Computed values

crystal	system	method	remark	result
α-cristobalite SiO2(101) with 4.9 single silanols per nm²	reaction O-HfCl3* + OH → O-HfCl2(OH)* + Cl (ligand's substitution by a radical; following O-H* + HfCl4 → O-HfCl3* + HCl; the grafted Hf is bonded to one O and one OH of the surface), 1.63 nm² cell	HSE06-D3(BJ)//r²SCAN+rVV10	not checked against measurements; a lower path may exist; the saddle may be that of another motion	E<sub>TS</sub> relative to separated reactants -0.68 eV; reverse barrier from the adsorbed products 0.03 eV
a-Si<sub>3</sub>N<sub>4</sub> surface bearing 4.3 NH<sub>2</sub> groups and 4.3 NH groups per nm²	reaction N-H* + WF6 → N-WF5* + HF, in-plane cell area 1.16 nm²	HSE06-D3(BJ)//r²SCAN+rVV10	r2SCAN+rVV10 missed its lab check on barriers; its edge-sharing tetrahedra may be unusually reactive; one patch of a glass that a learned potential made; the saddle may be that of another motion; the slab has a lower form	E<sub>TS</sub> relative to the separated reactants -0.64 eV
bare ruthenium(0001)	reaction Ru(EtCp)(NC4H4) → Ru(EtCp)* + NC4H4* (Ru(EtCp)(NC4H4) = (ethylcyclopentadienyl)(pyrrolyl)ruthenium) at a full inhibitor layer of bis(dimethylamino)dimethylsilane (bound by SiMe2(NMe2)2 → SiC6H17N2* + ½ H2; 1.9 per nm²), less one molecule per cell,, in-plane cell area 1.57 nm²	r²SCAN+rVV10	not checked against measurements; an unconfirmed saddle	E<sub>TS</sub> relative to the separated reactants -0.22 eV; activation barrier from the adsorbed state 1.34 eV; TS energy on the inhibited surface relative to that on the uninhibited surface, each at its best site 3.37 eV
non-crystalline Al<sub>2</sub>O<sub>3</sub> with 7.2 surface OH groups per square nanometer	reaction [C6H4N3]* + MoCl5 → Cl* + [C6H4N3]MoCl4 at a full inhibitor layer of benzotriazole (bound by benzotriazole + OH* → C6H4N3* + H2O; 3.6 per nm²), less one molecule per cell,, in-plane cell area 1.11 nm²	optB88-vdW//r²SCAN+rVV10	not checked against measurements; from a constrained structure, not a true saddle; one patch of a glass that a learned potential made; the slab has a lower form; the true top may be higher	E<sub>TS</sub> relative to the separated reactants -0.11 eV; activation barrier from the adsorbed state 1.53 eV